Calculations on Cu on the Mg site in MgMnMo<sub>2</sub>N<sub>4</sub> (magnesium manganese molybdenum nitride) (#164) (sublattice concentration 1/4) with r²SCAN yield a near-Fermi-level density of states (DOS, window half-width ≈ 0.4 eV) of 0.277 states/eV per atom, a spin polarisation in the vicinity of the Fermi level of -4.59 % and a maximum local spin moment of 2.495 μ_B.
With PBE, we obtain for a (100)-oriented HgZn<sub>4</sub>Se<sub>4</sub>Te surface (#44) (6.3 Å thick film) a calculated E<sub>g</sub> (direct) of 1.226 eV.
Calculations on a free-standing 2D crystal of WVSe<sub>4</sub> (tungsten vanadium selenide) with PW91 (remark: doubtful: it includes the strain energy of another functional's geometry) yield a formation enthalpy of -0.61 eV per atom.
With PET-OMat-S (machine-learned potential), we obtain for a neutral Zr antisite on the Pt site in ZrPtSi<sub>2</sub> (zirconium platinum silicide) (#51) (32-atom supercell, referenced to the pure elements) a formation enthalpy of 0.72 eV.